First-principles data

[DFT (r2SCAN)] YLuS2Te (C2, monoclinic): density = 5.170 g/cm³, mean distance to the nearest neighbour = 2.753 Å, mean distance from Lu to its 6 nearest neighbours = 2.795 Å, mean distance from Y to its 6 nearest neighbours = 2.831 Å
[DFT (r2SCAN)] La3Pt3P2, (001)-cut slab, around 8 Å in thickness, indices relative to the ordered structure's axes: density of states within about 0.2 eV of the Fermi level = 0.568 states/eV per atom
[hybrid DFT (HSE06)] PbSnO3 (lead metastannate) (C2/m, monoclinic), (100)-oriented surface, thickness t = 18.8 Å: share of 589 nm light that the free film absorbs = 0.000 %, share of 193 nm light that the free film absorbs = 20.11 %
[DFT (LDA)] Pd5Al2 (C2/c), Pt substituting for Pd (12-fold site), 1 in 20: density of states within about 0.4 eV of the Fermi level = 0.371 states/eV per atom
[hybrid DFT (HSE06)] SrInClBr2 (P21/m, monoclinic), (010)-oriented surface, thickness t = 14.1 Å: ionization energy = 6.10 eV
[r2SCAN+rVV10] BaLaTe2 (R-3m), (11-20) surface, 4.6 Å film: surface energy = 0.72 J/m2
[optB88-vdW] RbNbS3 (Cmc21, orthorhombic), (010)-oriented surface, thickness t = 12.2 Å (remark: doubtful): work function = 4.45 eV
[DFT (PBEsol)] Rb2CdCl2Br2 (I4/mmm, tetragonal), (100)-oriented surface, thickness t = 10.4 Å: surface energy = 0.16 J/m2